formula & symmetry & method & remark & CaLa2RhO6–CaLa2RhS6 mixing energy (R-3 endmembers as reference) [meV atom⁻¹] \\
\hline
triclinic CaLa2RhS4O2 & P-1 & SevenNet-0 (machine-learned potential) & doubtful: the cell and its end members may not have kept one structure & -4.494 \\